Calculations on ordered ZnTe0.5Se0.5 [P-4m2, tetragonal] with HSEsol yield a calculated bandgap of 1.9 eV. Experimentally, ZnTe0.5Se0.5 (alloy, F-43m) has a band gap of 2.3 eV.